Computed values

- MoNbCu3Al3 in P4mm: DFT (r2SCAN) bulk resistivity at room temperature 73 μΩ-cm
- Ag1 Al3 Sb2 Te2 in P4̄m2: MGGAC theoretical E_g^dir 1.760 eV
- Ag1 Au1 Pt2 Zr8 in I4/mmm: DFT (PBEsol) bulk modulus B 136 GPa
- Ta3VRh4 in I4/mmm: hybrid DFT (HSE06) volume per atom 15 Å^3/atom
- Ge1 Zn3 in Pm3̄m: hybrid DFT (HSE06) bulk modulus B 68 GPa
- Cs2Na2SIBr in I4mm: hybrid DFT (HSE06) theoretical E_g^dir 3.235 eV
- Br1 Cl3 Li4 in Pm3̄m, +2.4% biaxial strain parallel to (001): PET-OMat-S (machine-learned potential) volume per atom 19 Å^3/atom
- P2 Rh2 Sr1 in I4/mmm: TPSS electronic DOS in a window of about ±0.2 eV centered on the Fermi energy 0.570 states/eV per atom
- germane (GeH₄) in I4̄3m: SevenNet-0+D3(BJ) (machine-learned potential) volume per atom 13 Å^3/atom
- Sc2ZnSb in Amm2: PET-OMAD-S (machine-learned potential) bulk modulus B 75 GPa
- K1 Te2 Tl1 in I4/mcm: BEEF-vdW G_Hill 8.52 GPa, Hill Young's modulus E_H 21.67 GPa, elastic stiffness constant C11 26.37 GPa, elastic stiffness constant C12 11.60 GPa, elastic stiffness constant C13 7.12 GPa, elastic stiffness constant C33 39.19 GPa
- Ti4MoWC4 in Pm: optB86b-vdW electronic DOS in a window of about ±0.2 eV centered on the Fermi energy 0.376 states/eV per atom
- Au1 Ca1 La2 Sr1 in P4/mmm: DFT (PBEsol) lowest ω_opt(Γ) (< 0 if imaginary) 26.55 cm-1
- Na2PbI4 in Cmmm, -1.2% biaxial strain in the (001) plane: DFT (PBEsol) (remark: without LO-TO splitting) highest optical phonon frequency at Γ 157 cm-1
- Ca1 O6 Sb2 Sn1 in R3: DFT (r2SCAN) bulk modulus B 62 GPa
- Cs2 O1 Sb2 Te3 in P1: DFT (PBEsol) (remark: doubtful) electron effective mass m* 0.88 m₀
- hydrogen iodide (HI) in Cmc2₁, P = 1 GPa: r2SCAN+D3(BJ) (remark: without LO-TO splitting) highest optical phonon frequency at Γ 1952 cm-1
- CuPt-type InAlP₂, ε_[0001] = +1%, uniaxial: DFT (r2SCAN) strain-induced change in total energy 0.962 meV/atom, axial stress under uniaxial loading (tensile positive) 1.367 GPa
- Cd2 O5 Sc2 in R3m: DFT (PBEsol) (remark: without LO-TO splitting) highest optical phonon frequency at Γ 592 cm-1
- Pb1 S4 Sn2 Zn1 in Cm: DFT (PBEsol) (remark: without LO-TO splitting) highest optical phonon frequency at Γ 313 cm-1
- Rh4Co in I4/m: DFT (PBEsol) (remark: without LO-TO splitting) highest optical phonon frequency at Γ 237 cm-1
- Ca1 Mg1 Te2 in R3̄m: DFT (r2SCAN) harmonic average of the effective mass of holes over crystal directions 0.368 m₀, G_Hill 27.16 GPa, Hill Young's modulus E_H 67.81 GPa, elastic stiffness constant C11 79.10 GPa, elastic stiffness constant C12 27.17 GPa
- Ga1 N4 Sc1 Y2 in Pmmm: DFT (PBEsol) bulk modulus B 178 GPa
- silica (SiO₂) in P6₃22, +2.25% [112̄0]/[11̄00] shear strain: r2SCAN+D4 lowest ω_opt(Γ) (< 0 if imaginary) -25.21 cm-1, directionally averaged long-wavelength refractive index 1.451; vs measured: unstrained SiO2 (quartz, P3121): refractive index 1.54 (rounded)